| compound | system | theory | remark | net Si GPC at 200 °C [atoms/nm²] | net Ti GPC at 200 °C [atoms/nm²] |
|---|---|---|---|---|---|
| TiF4/SiH4 thermal ALD process for TiSi2 on Si-terminated C49 TiSi2(021) (a < c < b setting) | doses: 10 Pa for 2 s then 100 Pa for 10 s, with 5 s purges | a mean-field microkinetic model on optB88-vdW//rev-vdW-DF2 (worse than guessing on published processes) | this model missed its lab check; some by-products' volatility is assumed; self-limited growth | 7.8 | 3.9 |